Simulation summary

## Nb2AlC MAX phase in P63/mmc
TASK results
N(E) within ~0.4 eV of EF: 0.315 states/eV per atom

## Zr3MoAl2N2 (zirconium molybdenum aluminum nitride) in P3m1, point defect Bi_Zr (site 1 of 3), sublattice concentration 1/12
DFT (LDA) results
N(E) within ~0.4 eV of EF: 0.429 states/eV per atom

## Ni-Cu compound NiCu3 in P4/mmm, neutral point defect Ni_Cu (next to 12 Cu), supercell of 32 atoms
DFT (r2SCAN) results
N(E) within ~0.4 eV of EF: 0.762 states/eV per atom

## Zr-Au-Ag compound Zr6AuAg in I4/mmm, neutral point defect v_Au, supercell of 32 atoms
DFT-PBEsol results
N(E) within ~0.4 eV of EF: 0.871 states/eV per atom

## Cu-Sn compound Cu3Sn in I4/mmm, neutral point defect v_Cu (site 1 of 2), supercell of 32 atoms
DFT (r2SCAN) results
N(E) within ~0.4 eV of EF: 0.249 states/eV per atom

## Zr2Ti2VN5 in R3m, S substituting for N (next to 3 V and 3 Zr), 1 in 20
DFT (LDA) results
N(E) within ~0.4 eV of EF: 0.426 states/eV per atom

## Sc6NiGa2 in P-62m, neutral Sc vacancy (13-fold site), 27-atom cell
DFT (r2SCAN) results
remark: doubtful
N(E) within ~0.4 eV of EF: 0.826 states/eV per atom
spin polarisation in the vicinity of the Fermi level: 32.50 %
total spin moment per cell: 7.189 μB
largest local magnetic moment (spin contribution): 0.406 μB

## CaRuO3 (calcium ruthenium oxide) in P6322, point defect Y_Ca, sublattice concentration 1/6
AM05 results
N(E) within ~0.4 eV of EF: 0.576 states/eV per atom

## LaYRh4Si4 (lanthanum yttrium rhodium silicide) in Cmmm, point defect Ga_Si (site 1 of 2), sublattice concentration 1/12
r²SCAN+SOC results
N(E) within ~0.4 eV of EF: 0.448 states/eV per atom

## Ag-Pt-Al-Ga compound AgPt3AlGa in Pmc21
DFT-PBEsol results
N(E) within ~0.4 eV of EF: 0.320 states/eV per atom
Ag4AlGa–Pt4AlGa mixing energy (Pmc21 endmembers as reference): -50.51 meV per atom

## Nb6CN2 in P312
OFR2 results
N(E) within ~0.4 eV of EF: 0.368 states/eV per atom

## Sr2RuRhSi2 (strontium ruthenium rhodium silicide) in P-4m2, neutral point defect v_Si, supercell of 24 atoms
DFT (r2SCAN) results
N(E) within ~0.4 eV of EF: 0.494 states/eV per atom

## ordered Sn0.5Ge0.5 in P-4m2, point defect Sb_Ge (next to 2 Ge and 2 Sn), sublattice concentration 1/16
hybrid DFT (HSE06) results
N(E) within ~0.4 eV of EF: 0.124 states/eV per atom

## 6R-TaSe2 in R3m, point defect Pb_Ta (site 2 of 2), sublattice concentration 1/8
DFT (LDA) results
N(E) within ~0.4 eV of EF: 0.538 states/eV per atom

## Cu10Sn3 in P63/m, Li substituting for Cu (site 1 of 4), 1 in 20
DFT (LDA) results
N(E) within ~0.4 eV of EF: 0.215 states/eV per atom

## MgZr3N (magnesium zirconium nitride) in Pmmm, neutral point defect B_i, supercell of 30 atoms
rev-vdW-DF2 results
N(E) within ~0.4 eV of EF: 0.570 states/eV per atom

## ZrPdNiSn in F-43m, neutral Ni-on-Sn antisite, 32-atom cell
DFT-PBEsol results
N(E) within ~0.4 eV of EF: 0.561 states/eV per atom

## Sr2CaLaIr in P4/mmm
HISS results
N(E) within ~0.4 eV of EF: 0.607 states/eV per atom

## Mg-Pt-In compound Mg12PtIn3 in P4/mmm, point defect Hg_In (site 2 of 2), sublattice concentration 1/6
optB86b-vdW results
N(E) within ~0.4 eV of EF: 0.416 states/eV per atom

## ordered CaZn2Ge0.5Si1.5 in C222
DFT (LDA) results
N(E) within ~0.4 eV of EF: 0.187 states/eV per atom

## Cu2GeSe3 in P31m, Bi substituting for Ge, 1 in 6
DFT (r2SCAN) results
N(E) within ~0.4 eV of EF: 0.383 states/eV per atom

## Zr2TaNbTe8 in P-3m1, neutral Zr vacancy, 36-atom cell
DFT (r2SCAN) results
N(E) within ~0.4 eV of EF: 0.523 states/eV per atom

## Yb-Sn compound Yb5Sn3 in I4/mcm, neutral point defect v_Sn (10-fold site), supercell of 32 atoms
DFT-PBEsol results
remark: doubtful: it relaxed to a cell whose proportions differ from the given one's by over 8%
N(E) within ~0.4 eV of EF: 8.489 states/eV per atom

## Mg-Au-In compound Mg12AuIn3 in P4/mmm, neutral point defect Au_Mg (site 2 of 5), supercell of 32 atoms
DFT (r2SCAN) results
remark: doubtful
N(E) within ~0.4 eV of EF: 0.396 states/eV per atom

## MgLaPtGe2 (magnesium lanthanum platinum germanide) in I-4m2, neutral point defect v_La, supercell of 25 atoms
HSEsol results
N(E) within ~0.4 eV of EF: 0.247 states/eV per atom

## La-Au-Ag compound La3Au2Ag3 in P-62m
DFT (r2SCAN) results
N(E) within ~0.4 eV of EF: 0.729 states/eV per atom

## Cu3Au-type InPt3, point defect Ta_In, sublattice concentration 1/8
rMS-RPBEl results
N(E) within ~0.4 eV of EF: 0.579 states/eV per atom

## Ti2NAs in P63/mmc
r²SCAN+rVV10+SOC results
N(E) within ~0.4 eV of EF: 0.351 states/eV per atom

## Ag-Cu compound Ag8Cu in P-3m1, neutral point defect v_Cu, supercell of 36 atoms
r²SCAN+SOC results
N(E) within ~0.4 eV of EF: 0.264 states/eV per atom

## cubic SnNb3, point defect Si_Sn, sublattice concentration 1/8
MS2 results
N(E) within ~0.4 eV of EF: 1.083 states/eV per atom

## Mg-Mo-Rh compound MgMoRh2 in P4/mmm, point defect Ca_Mg, sublattice concentration 1/8
DFT (r2SCAN) results
N(E) within ~0.4 eV of EF: 0.649 states/eV per atom

## Mg-Mn-Pd compound MgMnPd14 in P4/mmm, neutral point defect Mn_Pd (site 1 of 5), supercell of 32 atoms
r²SCAN+rVV10 results
N(E) within ~0.4 eV of EF: 0.912 states/eV per atom
spin polarisation in the vicinity of the Fermi level: -14.13 %
total spin moment per cell: 18.34 μB
largest local magnetic moment (spin contribution): 4.286 μB